* bare monoclinic HfO2(-111), surface O atom (bonded to Hf, and to W of the adsorbate; 0.6 Å above the adsorbate-free surface's top heavy atom) beside reacted WF6 (split into F5W (on Hf and O) and F (on Hf)), coverage 0.76 per nm²: r2SCAN+rVV10 (remark: other products may be lower) bond length O-Hf 2.11 Å, bond length O-W (to the adsorbate) 1.80 Å